Simulation summary

AgGa2Zr (P4/mmm)
functional: GGA-PBEsol
mean density of states in a window of roughly ±0.2 eV centred on EF: 0.354 states/eV per atom
mean magnitude of the group velocity on the Fermi surface: 6.311 10⁵ m/s

InLi2Se4Y (P2/m)
functional: r²SCAN+D3(BJ)
electron band mass: 0.40 m₀